Compound  Case  Theory  Remark  Result
methylated a-SiO2 (SiOCH model) with 2.8 Si-CH3 and 1.4 OH per nm²  bis(diethylamino)silane adsorbed, 1.45 nm² cell  transition-state theory on r²SCAN+rVV10  not checked against measurements; one patch of a glass that a learned potential made; the slab may have a lower form  molecular desorption activation energy from the local Arrhenius slope at 250 °C 0.93 eV; log10 of the prefactor of molecular desorption in s⁻¹ at 250 °C 19.5; base-10 logarithm of the rate constant for desorption of the intact molecule in s⁻¹ at 150 °C 8.4; base-10 logarithm of the rate constant for desorption of the intact molecule in s⁻¹ at 250 °C 10.5; base-10 logarithm of the rate constant for desorption of the intact molecule in s⁻¹ at 350 °C 12.0; base-10 logarithm of the rate constant for desorption of the intact molecule in s⁻¹ at 450 °C 13.0
clean (0001) surface of ruthenium  (cyclopentadienyl)tris(dimethylamido)hafnium adsorbed on a full inhibitor layer of aniline (bound by aniline → C6H6N* + ½ H2; 1.9 per nm²), less one molecule per cell,, 1.57 nm² cell  transition-state theory on rev-vdW-DF2//r²SCAN+rVV10  not checked against measurements; with estimated vibrations  molecular desorption activation energy from the local Arrhenius slope at 250 °C 1.94 eV; base-10 logarithm of the rate constant for desorption of the intact molecule in s⁻¹ at 150 °C 0.8; base-10 logarithm of the rate constant for desorption of the intact molecule in s⁻¹ at 250 °C 5.2; base-10 logarithm of the rate constant for desorption of the intact molecule in s⁻¹ at 350 °C 8.2
clean (110) surface of tungsten  tetrakis(dimethylamido)molybdenum adsorbed on a full inhibitor layer of acetylacetone (enol) (bound by Hacac → C5H7O2* + ½ H2; 2.7 per nm²), 1.48 nm² cell  transition-state theory on r²SCAN+rVV10  not checked against measurements; with estimated vibrations  molecular desorption activation energy from the local Arrhenius slope at 250 °C 0.62 eV; log10 of the prefactor of molecular desorption in s⁻¹ at 250 °C 18.6; base-10 logarithm of the rate constant for desorption of the intact molecule in s⁻¹ at 150 °C 11.2; base-10 logarithm of the rate constant for desorption of the intact molecule in s⁻¹ at 250 °C 12.7
OH-terminated amorphous Al2O3 (7.2 OH nm⁻²)  MoCl5 adsorbed on a full inhibitor layer of trichloro(propyl)silane (bound by Si(nPr)Cl3 + H* → SiC3H7Cl2* + HCl; 2.7 per nm²), less one molecule per cell,, 1.11 nm² cell  transition-state theory on r²SCAN+rVV10  not checked against measurements; one patch of a glass that a learned potential made; the slab has a lower form; with estimated vibrations  molecular desorption activation energy from the local Arrhenius slope at 400 °C 1.37 eV; log10 of the prefactor of molecular desorption in s⁻¹ at 400 °C 18.4; base-10 logarithm of the rate constant for desorption of the intact molecule in s⁻¹ at 250 °C 5.1; base-10 logarithm of the rate constant for desorption of the intact molecule in s⁻¹ at 400 °C 8.1; base-10 logarithm of the rate constant for desorption of the intact molecule in s⁻¹ at 550 °C 10.0
a-Si3N4 with 4.3 NH2/nm² and 4.3 NH/nm²  (ethylcyclopentadienyl)(pyrrolyl)ruthenium adsorbed on a full inhibitor layer of acetic acid (bound by AcOH + NH2* → C2H3O2* + NH3; 4.3 per nm²), 1.16 nm² cell  transition-state theory on r²SCAN+rVV10  not checked against measurements; one patch of a glass that a learned potential made; the slab has a lower form; with estimated vibrations  molecular desorption activation energy from the local Arrhenius slope at 250 °C 0.74 eV; log10 of the prefactor of molecular desorption in s⁻¹ at 250 °C 18.0; base-10 logarithm of the rate constant for desorption of the intact molecule in s⁻¹ at 150 °C 9.1; base-10 logarithm of the rate constant for desorption of the intact molecule in s⁻¹ at 250 °C 10.8; base-10 logarithm of the rate constant for desorption of the intact molecule in s⁻¹ at 350 °C 11.9
bare TiN(100)  MoCl5 adsorbed on a full inhibitor layer of hexafluoroacetylacetone (enol) (bound by Hhfac → C5HO2F6* + ½ H2; 2.8 per nm²), 1.78 nm² cell  transition-state theory on r²SCAN+rVV10  not checked against measurements; the adsorbed precursor is ionized, so this holds only at about one per cell; with estimated vibrations  molecular desorption activation energy from the local Arrhenius slope at 400 °C 0.68 eV; log10 of the prefactor of molecular desorption in s⁻¹ at 400 °C 16.8; base-10 logarithm of the rate constant for desorption of the intact molecule in s⁻¹ at 250 °C 10.2; base-10 logarithm of the rate constant for desorption of the intact molecule in s⁻¹ at 400 °C 11.7; base-10 logarithm of the rate constant for desorption of the intact molecule in s⁻¹ at 550 °C 12.6
clean (111) surface of copper  MoO2Cl2 adsorbed on a full inhibitor layer of pyridine (bound by pyridine → C5H4N* + ½ H2; 4.7 per nm²), less one molecule per cell,, 1.48 nm² cell  transition-state theory on rev-vdW-DF2//r²SCAN+rVV10  not checked against measurements; the inhibitors move aside, over an unknown barrier; with estimated vibrations  molecular desorption activation energy from the local Arrhenius slope at 400 °C 1.02 eV; base-10 logarithm of the rate constant for desorption of the intact molecule in s⁻¹ at 250 °C 7.6; base-10 logarithm of the rate constant for desorption of the intact molecule in s⁻¹ at 400 °C 9.8; base-10 logarithm of the rate constant for desorption of the intact molecule in s⁻¹ at 550 °C 11.2
clean (110) surface of molybdenum  hexanethiol adsorbed, 1.12 nm² cell  transition-state theory on rev-vdW-DF2//r²SCAN+rVV10  this method missed its lab check on desorption  molecular desorption activation energy from the local Arrhenius slope at 250 °C 1.98 eV; base-10 logarithm of the rate constant for desorption of the intact molecule in s⁻¹ at 150 °C -5.1; base-10 logarithm of the rate constant for desorption of the intact molecule in s⁻¹ at 250 °C -0.5; base-10 logarithm of the rate constant for desorption of the intact molecule in s⁻¹ at 350 °C 2.5; base-10 logarithm of the rate constant for desorption of the intact molecule in s⁻¹ at 450 °C 4.7
OH-terminated amorphous TiO2 (4.1 OH nm⁻²)  tetrakis(dimethylamido)hafnium adsorbed on a full inhibitor layer of pyridine (bound by pyridine + H* → C5H6N*; 1.4 per nm²), 1.46 nm² cell  transition-state theory on r²SCAN+rVV10  not checked against measurements; one patch of a glass that a learned potential made; the reference layer relaxed to a lower form; with estimated vibrations  molecular desorption activation energy from the local Arrhenius slope at 250 °C 1.80 eV; log10 of the prefactor of molecular desorption in s⁻¹ at 250 °C 23.0; base-10 logarithm of the rate constant for desorption of the intact molecule in s⁻¹ at 150 °C 1.6; base-10 logarithm of the rate constant for desorption of the intact molecule in s⁻¹ at 250 °C 5.7; base-10 logarithm of the rate constant for desorption of the intact molecule in s⁻¹ at 350 °C 8.4
a-WO3 with 4.1 OH/nm² (W native oxide model)  tricarbonyl(trimethylenemethane)ruthenium adsorbed on a full inhibitor layer of butylphosphonic acid (bound by BuPO3H2 + OH* → PC4H10O3* + H2O; 1.4 per nm²), less one molecule per cell,, 1.46 nm² cell  transition-state theory on HSE06-D3(BJ)//r²SCAN+rVV10  not checked against measurements; one patch of a glass that a learned potential made; with estimated vibrations  molecular desorption activation energy from the local Arrhenius slope at 250 °C 0.75 eV; base-10 logarithm of the rate constant for desorption of the intact molecule in s⁻¹ at 150 °C 8.6; base-10 logarithm of the rate constant for desorption of the intact molecule in s⁻¹ at 250 °C 10.4; base-10 logarithm of the rate constant for desorption of the intact molecule in s⁻¹ at 350 °C 11.5
clean (0001) surface of cobalt  MoO2Cl2 adsorbed on a full inhibitor layer of butanethiol (bound by BuSH → C4H9S* + ½ H2; 6.1 per nm²), less one molecule per cell,, 1.47 nm² cell  transition-state theory on rev-vdW-DF2//r²SCAN+rVV10  not checked against measurements; with estimated vibrations  molecular desorption activation energy from the local Arrhenius slope at 400 °C 1.59 eV; base-10 logarithm of the rate constant for desorption of the intact molecule in s⁻¹ at 250 °C 1.9; base-10 logarithm of the rate constant for desorption of the intact molecule in s⁻¹ at 400 °C 5.3; base-10 logarithm of the rate constant for desorption of the intact molecule in s⁻¹ at 550 °C 7.5
OH-terminated amorphous HfO2 (6.7 OH nm⁻²)  MoO2Cl2 adsorbed on a full inhibitor layer of (dimethylamino)trimethylsilane (bound by SiMe3(NMe2) + H* → SiC3H9* + C2H7N; 2.5 per nm²), less one molecule per cell,, 1.19 nm² cell  transition-state theory on optB88-vdW//r²SCAN+rVV10  not checked against measurements; one patch of a glass that a learned potential made; with estimated vibrations  molecular desorption activation energy from the local Arrhenius slope at 400 °C 1.45 eV; base-10 logarithm of the rate constant for desorption of the intact molecule in s⁻¹ at 250 °C 4.7; base-10 logarithm of the rate constant for desorption of the intact molecule in s⁻¹ at 400 °C 7.8; base-10 logarithm of the rate constant for desorption of the intact molecule in s⁻¹ at 550 °C 9.8